Calculated properties

PBEsol on HSE06 geometries run on C (space group Fd-3m, cubic), complex of substitutional Ge and substitutional B (GeC–BC), charge 0, spin 1/2, about C3v symmetry, nucleus: Ge with 3 C at 1.78 Å and 1 B at 1.86 Å, part of the defect, 1.86 Å from the atom with the most spin (remark: the isotropic part lacks core polarization) finished: isotropic ⁷³Ge hyperfine constant = -44.1 MHz, ⁷³Ge anisotropic hf coupling A_aniso (A∥ = A_iso + 2A_aniso) = -20.0 MHz
r²SCAN ΔSCF on HSE06 geometries run on HfO₂ (monoclinic, (001) orientation) on SiO₂ (amorphous), Hf atom (bonded to 7 O at 2.02 to 2.31 Å; 6.5 Å from the defect's centre; 4.1 Å into the monoclinic HfO2 from the interface) at interstitial H (charge +1; 0.2 Å into the monoclinic HfO2 from the interface) in a stack (remark: atoms' shifts narrowly missed their lab check; one small model of the interface; the frozen core made Hf's shifts 21% too large in test molecules) finished: defect-induced shift in the Hf 4f binding energy of the same atom = 0.19 eV
r2SCAN run on Al₂Pt (space group Fm-3m, cubic), free-standing (100) slab, 0.49 nm thick,, 3 atomic layers, Al-terminated on both sides, T = 300 K, transport along [011], projected onto atomic spheres finished: fraction of the ballistic conductance carried by layer 1 from the top (Al) = 27.1 %, fraction of the ballistic conductance carried by layer 2 from the top (Pt) = 45.8 %
RPBE ΔSCF on r²SCAN+rVV10 geometries run on pristine ruthenium (0001) substrate, surface Ru atom (bonded to 9 Ru, and to S of the adsorbate; 0.1 Å above the adsorbate-free surface's top heavy atom) beside intact adsorbed COS, coverage = 0.99/nm2 (remark: its lab check passed, but had no case like this; at best metastable, as a reacted form is lower) finished: binding energy of the Ru 3d5/2 photoemission line (zero at the Fermi level, calibrated using one measured line) = 279.72 eV, Ru 3d5/2 core-level shift with respect to the substrate line = -0.28 eV
r2SCAN run on wurtzite GaN (space group P6₃mc, hexagonal), complex of a Be dopant on a Ga site and a Be dopant on a Ga site (BeGa–BeGa), lowest-energy configuration for each charge state (remark: the pair may not be bound; not checked against measurements) finished: P_min (q = -2, E_F at VBM), lowest principal value of the elastic dipole tensor P_ij (P > 0 for expansion) = -18.5 eV, intermediate principal value of the elastic dipole tensor (positive = expansive) for charge state -2, Fermi level at the VBM = -18.1 eV, elastic dipole tensor, max. principal value (q = -2, E_F at VBM, > 0 for expansion) = -12.1 eV
PBEsol on r²SCAN geometries run on Ti₅Si₃ (space group P6₃/mcm, hexagonal), Cr diffusion by exchange with a vacancy, occupying the Ti lattice site, associated with a missing Ti atom (remark: the same calculation in r2SCAN missed its lab check) finished: diffusion activation energy at constant vacancy concentration = 3.06 eV
rev-vdW-DF2 run on gaseous Hf(C16H34N2O2)2 (C16H34N2O2 has SMILES CN(CCN(C)CC([O-])C(C)(C)C)CC([O-])C(C)(C)C), from the crystal with space group P-1, 2 formula units per primitive cell, hypothetical packing copied from the Zr analogue, an ordered model of a disordered crystal finished: dipole moment μ = 1.62 D, ⟨Hf–O⟩ = 2.056 angstrom, ⟨Hf–N⟩ = 2.627 angstrom
TASK run on vacant Al site near the interface of SiO₂ on both polar faces of Al₀.₂₅Ga₀.₇₅N, 0.6 Å into the Al0.25Ga0.75N from interface 1, the metal face, (0001), of Al0.25Ga0.75N against SiO2, at a site bonded to 3 N + 1 O (remark: one site in one model; a metastable level in HSE06; includes a wider rearrangement of the stack; the same calculation in HSE06 missed its lab check) finished: trap energy E_T − E_V for the +2/+1 transition, with respect to the Al₀.₂₅Ga₀.₇₅N valence band = 1.30 eV
r²SCAN-D4/SMD//B3LYP-D4 run on NH₃-assisted aqueous hydrolysis of the Si-Si bond of SiH₂-Si on a cage edge, in a ten-atom silicon cluster model capped with H mimicking a (100) face, 1 M etchant, +3 explicit H2O, direct reaction, no adduct formed (remark: this method missed its lab check) finished: complexation free energy at 25 °C (reactant complex minus separated reactants) = 28.3 kJ/mol, Gibbs energy of activation Δ‡G at 25 °C for step 1 (silicon–oxygen bond formation, silicon–silicon bond cleavage and hydrogen transfer) referenced to the separated reactants = 68.1 kJ/mol, relative free energy of the post-cleavage intermediate carrying a new group on its center (25 °C, sum of isolated reactants set to zero) = 53.2 kJ/mol, Gibbs free energy of the second transition state (H transfer) relative to the separated reactants at 25 °C = 51.4 kJ/mol, free energy of the product complex with respect to the isolated reactants at 25 °C = -25.7 kJ/mol
r²SCAN+rVV10 run on a bilayer of GaSe-type GaInSe2 (Se-Ga-In-Se from the bottom) with its upper layer shifted 1/6 of the cell's long diagonal from AbbA AccA stacking, sites lettered from the bottom, anions in capitals, AbbA BaaB is at 1/3 (remark: not checked against measurements) finished: total energy relative to AbbA BaaB stacking = 46.18 meV per unit cell, perpendicular distance between facing atomic planes of neighbouring layers = 3.605 angstrom, potential step (top vacuum minus bottom vacuum) = -468.8 mV
transition-state theory on RPBE//r²SCAN+rVV10 run on clean Si(001) 2×1, reaction NH3(g) → NH2* + H* (dissociative adsorption) at neighbouring atoms of two dimers in one row (bare Si and bare Si), 2.36 nm² surface cell (remark: r2SCAN+rVV10 missed its lab check on barriers; a state with two lone dangling bonds may have a lower, spin-polarized form) finished: log10 of the rate in s⁻¹ per unoccupied site for gas-phase reactant at 1 Torr crossing the barrier at 1000 °C = 2.9, log10(k/s⁻¹) from the adsorbed state at 400 °C = 7.1, log10(k/s⁻¹) from the adsorbed state at 600 °C = 8.3, log10(k/s⁻¹) from the adsorbed state at 800 °C = 9.1, log10(k/s⁻¹) from the adsorbed state at 1000 °C = 9.7
r²SCAN+rVV10 run on O₂ on non-crystalline Si₃N₄ with surface densities of 4.3 F and 4.3 NH per nm², intact molecule, surface coverage 0.86 nm^-2 (remark: one small patch, and a learned potential made the glass; the surface is metastable, as it has a lower form; at best metastable, as a reacted form is lower in r2SCAN+rVV10) finished: E_def(surface) = 0.00 eV, E_def(adsorbate) = 0.00 eV, interaction energy of the deformed adsorbate and surface = -0.20 eV, non-local van der Waals contribution to the adsorption energy = -0.12 eV, adsorption ΔZPE = 0.02 eV, highest normal-mode wavenumber of the adsorbate in the harmonic approximation = 1618 1/cm